Computed values

Q: What does SevenNet-l3i5 (machine-learned potential) give for a (112̄0)-oriented α-LiGaO₂ surface (7.2 Å thick)?
A: The surface energy is 1.39 J/m2.

Q: What does RPBE give for a (112̄0)-oriented Cd₂NF surface (space group R3̄m) (5.2 Å thick) (remark: doubtful: it includes the strain energy of another functional's geometry)?
A: The surface energy is 0.95 J/m2.

Q: What does PET-OMAD-S (machine-learned potential) give for the (110) surface of chalcopyrite CuGaSe2 (space group I-42d) (8.1 Å film)?
A: The surface energy is 0.39 J/m2.

Task: estimate the PET-MAD-S 1.6 (machine-learned potential) result for a (010)-oriented HfMoAs₄ surface (space group Cm) (5.0 Å thick).
Answer: surface energy 1.58 J/m2

Task: estimate the r2SCAN+D4 result for a (112̄0)-oriented Li₄AgCuSb₂ surface (space group R3m) (6.9 Å thick).
Answer: surface energy 0.66 J/m2

Q: What does MACE-MPA-0 (machine-learned potential) give for a (101̄0)-oriented Sn₃SSe₂ surface (space group P3̄m1) (14.4 Å thick)?
A: The surface energy is 0.17 J/m2.

Q: What does PET-OMat-S (machine-learned potential) give for a (010)-oriented orthorhombic Cu₂GeSe₃ surface (11.9 Å thick)?
A: The surface energy is 0.25 J/m2.

Task: estimate the PET-OMAD-S (machine-learned potential) result for a (110)-oriented CsCl-type RuSi surface (6.2 Å thick).
Answer: surface energy 1.83 J/m2

Task: estimate the ADP (force field) result for a (111)-oriented Ta₃Cu surface (space group Pm3̄m) (7.0 Å thick).
Answer: surface energy 2.14 J/m2

Q: What does non-SCC DFTB (tight binding) give for a (100)-oriented SiO₂ surface (space group I4₁/amd) (7.1 Å thick)?
A: The surface energy is 0.81 J/m2.
As measured, SiO2 (amorphous) has a mean surface energy of 0.26 J/m² (296 K, total surface energy (enthalpy), heat of solution).

Q: What does DFT (PBEsol) give for a (100)-oriented theta-Al₂O₃ surface (space group C2/m) (5.8 Å thick) (remark: doubtful: it includes the strain energy of another functional's geometry)?
A: The surface energy is 0.69 J/m2.
Measurements on Al2O3 (phase not stated) find a mean surface energy of 0.905 J/m² (face).

Task: estimate the DFT (PBEsol) result for a (0001)-oriented hexagonal MoSi₂ surface (4.4 Å thick).
Answer: surface energy 2.31 J/m2

Task: estimate the r2SCAN+D4 result for a (110)-oriented ordered Sr₀.₅Ca₀.₅ surface (space group P4/mmm) (17.3 Å thick) (remark: doubtful: it includes the strain energy of another functional's geometry).
Answer: surface energy 0.45 J/m2

Task: estimate the DFT (PBEsol) result for the (001) surface of MoP4 (space group C2/c) (5.4 Å film).
Answer: surface energy 1.23 J/m2

Task: estimate the revPBE result for a (110)-oriented rocksalt TaC surface (15.7 Å thick) (remark: doubtful: it includes the strain energy of another functional's geometry).
Answer: surface energy 3.00 J/m2
Experimentally, TaC (phase not stated) has a mean surface energy of 1.29 J/m² (1373 K).

Task: estimate the MACE-MPA-0 (machine-learned potential) result for a (112̄0)-oriented CdAl₂HfO₆ surface (space group P3̄m1) (3.4 Å thick).
Answer: surface energy 0.38 J/m2

Task: estimate the DFT (PBE) result for a (100)-oriented LaY₃P₄ surface (space group I4/mmm) (11.6 Å thick).
Answer: surface energy 0.65 J/m2

Task: estimate the PET-OMAD-S (machine-learned potential) result for a (010)-oriented Bi₃SbSeTe₅ surface (space group Cm) (8.6 Å thick).
Answer: surface energy 0.38 J/m2

Q: What does SevenNet-l3i5 (machine-learned potential) give for the (110) surface of TaW3 (space group Fm-3m) (9.0 Å film)?
A: The surface energy is 3.08 J/m2.

Task: estimate the PET-MAD-S 1.6 (machine-learned potential) result for a (001)-oriented alpha-PbF₂ surface (11.5 Å thick).
Answer: surface energy 0.29 J/m2

Task: estimate the DFT (PBE) result for a (112̄0)-oriented Li₂HCl surface (space group R3̄m) (15.0 Å thick) (remark: doubtful: it includes the strain energy of another functional's geometry).
Answer: surface energy 0.24 J/m2

Q: What does RPBE give for a (110)-oriented zincblende BSb surface (5.6 Å thick) (remark: doubtful: it includes the strain energy of another functional's geometry)?
A: The surface energy is 1.05 J/m2.

Q: What does PET-OMat-S (machine-learned potential) give for a (112̄0)-oriented TiNiSi₄ surface (space group R3̄m) (3.7 Å thick)?
A: The surface energy is 1.42 J/m2.

Task: estimate the RPBE result for a (112̄0)-oriented GaBP₂ surface (space group P3m1) (3.5 Å thick) (remark: doubtful: it includes the strain energy of another functional's geometry).
Answer: surface energy 0.23 J/m2